Simulation summary

W3SiO8 (space group Immm) by PBEsol -> volume 10 Å³ per atom